| crystal | space group | system | theory | remark | principal ¹⁷O hyperfine value (smallest in size) [MHz] | principal ¹⁷O hyperfine value (middle in size) [MHz] | principal ¹⁷O hyperfine value (largest in size) [MHz] | core-polarization part of the isotropic ¹⁷O hyperfine coupling [MHz] |
|---|---|---|---|---|---|---|---|---|
| monoclinic ZrO2 | - | F–Al defect pair (F_{O}–Al_{Zr}), charge +1, spin 1/2, on the O site with 3 Zr at a mean 2.09 Å, about C1 symmetry, nucleus: O with 4 Zr at 2.15 to 2.32 Å, 2.55 Å from the atom with the most spin | HSE | a lower, rearranged state exists | -1.67 | -1.73 | -13.1 | 2.90 |
| MgO | Fm-3m | N on O's site next to Ti on Mg's site, charge -1, spin 1, about C2 symmetry, nucleus: O with 6 Mg at 2.06 to 2.14 Å, 4.71 Å from the atom with the most spin, mean of 2 alike | HSE | - | -0.76 | -0.79 | -1.24 | 0.03 |
| monoclinic HfO2 | P21/c | Pb on Hf's site, charge +1, spin 1/2, about C1 symmetry, nucleus: O with 3 Hf at 2.05 to 2.13 Å, 2.66 Å from the atom with the most spin | HSE | - | 2.32 | 2.70 | -16.6 | 5.26 |
| corundum (Al2O3) | - | Zr–Ge defect pair (Zr_{Al}–Ge_{Al}), charge -1, spin 1/2, about C3 symmetry, nucleus: O with 4 Al at 1.86 to 1.98 Å, 3.03 Å from the atom with the most spin, mean of 3 alike | HSE | - | -16.1 | -16.1 | -22.9 | 1.30 |
| hexagonal La2O3 | P-3m1 | substitutional Ge impurity at the La site (Ge_{La}), charge -2, spin 1/2, about C1 symmetry, nucleus: O with 1 Ge at 1.94 Å and 3 La at 2.37 to 2.55 Å, 1.94 Å from the atom with the most spin | HSE | this charge is never the stable one | 1.82 | 2.47 | -27.8 | 7.88 |
| ordered Hf0.5Zr0.5O2 | Pc | vacancy–W defect pair (V_{O}–W_{Hf}), polar orthorhombic phase, Hf and Zr in alternate (001) planes, charge +3, spin 1/2, on the O site with 2 Hf and 2 Zr at a mean 2.19 Å, about C1 symmetry, nucleus: O with 1 W at 1.98 Å and 2 Zr at 2.08 to 2.21 Å, 1.98 Å from the atom with the most spin | HSE | - | 5.18 | 6.79 | -19.7 | 5.02 |
| 4H-SiC | - | O–Al defect pair (O_{C}–Al_{Si}), 4H polytype, charge 0, spin 1/2, on the hexagonal site of C and the quasi-cubic site of Si, about C1 symmetry, nucleus: O with 2 Si at 1.77 to 1.78 Å and 1 Al at 1.94 Å, part of the defect, 2.58 Å from the atom with the most spin | HSE | - | -160 | -160 | -187 | 4.49 |
| alpha-quartz SiO2 | - | Sn–S defect pair (Sn_{Si}–S_{O}), charge +1, spin 1/2, about C1 symmetry, nucleus: O with 2 Si at 1.61 to 1.62 Å, 2.99 Å from the atom with the most spin | HSE | - | -3.03 | -3.06 | -11.0 | 1.90 |